Calculated properties

## CuBaSi(11-20) slab (P-6m2), 12.3 Å film
TM results
theoretical energy band gap: 0.00 eV